DFT results

With rev-vdW-DF2, we obtain for Ru(EtCp)(dmpd) adsorbed on Ru(10-15) precovered with 5.9 NH per nm² (1.69 nm² cell, dmpd: 2,4-dimethylpentadienyl) (remark: this method missed its lab check on clean surfaces; the layer rearranges into a higher form than its reference, and a lower one may exist; the search may have missed a lower arrangement of the layer) an adsorbate binding energy (negative = attractive) of -2.04 eV and an adsorption energy difference from the bare surface (positive if weaker) of 2.09 eV.

With RPBE//rev-vdW-DF2, we obtain for Al(CH3)Cl2_ads on rhodium (100) (remark: the same calculation in rev-vdW-DF2 missed its lab check; some starts fell apart, so it may be short-lived) an adsorbate binding energy (negative = attractive) of -1.09 eV and an E_f (vs. Al(s), CH4(g), HCl(g), H2(g)) of -2.51 eV.

Calculations on CH3CH(CH3)OH* on Mo(110) at an acac precoverage of 2.3 nm⁻² (1.75 nm² cell, acac: acetylacetonate) with RPBE//rev-vdW-DF2 (remark: the same calculation in rev-vdW-DF2 missed its lab check on clean surfaces; the layer has a lower arrangement that the search missed) yield an adsorbate binding energy (negative = attractive) of 0.83 eV.

With r2SCAN+rVV10//rev-vdW-DF2, we obtain for N2H4 adsorbed on Ir(111) precovered with 7.8 CO per nm² (1.03 nm² cell) (remark: the same calculation in rev-vdW-DF2 missed its lab check on clean surfaces; the layer rearranges into a higher form than its reference, and a lower one may exist) an adsorbate binding energy (negative = attractive) of -1.74 eV and an adsorption energy difference from the bare surface (positive if weaker) of 0.25 eV.

With rev-vdW-DF2//r2SCAN+rVV10, we obtain for HNMe2 adsorbed on graphite(0001) (non-dissociative adsorption, θ = 0.77 nm⁻²) an electronic adsorption energy ΔE_ads, exothermic negative of -0.32 eV.

With rev-vdW-DF2, we obtain for AlH(CH3)2_ad on the RhAl(110) facet terminated by both Al and Rh and already bearing CH3 at a surface density of 7.9 nm⁻² (in-plane cell area 1.01 nm²) (remark: this method missed its lab check on clean surfaces) an adsorbate binding energy (negative = attractive) of -0.50 eV.

Calculations on SiH2(NEt2)2 adsorbed on Ge(100)-(2×1), with one H on each dimer atom (non-dissociative adsorption, θ = 0.39 nm⁻²) with HSE06-D3//r2SCAN+rVV10 (remark: not checked against measurements) yield an electronic adsorption energy ΔE_ads, exothermic negative of -0.80 eV.

Calculations on TiN(111) with 1 ML NH on the next N sites and adsorbed NbCl5 (non-dissociative adsorption, θ = 1.08 nm⁻²) with rev-vdW-DF2 (remark: not checked against measurements; an idealized termination) yield an electronic adsorption energy ΔE_ads, exothermic negative of -1.34 eV.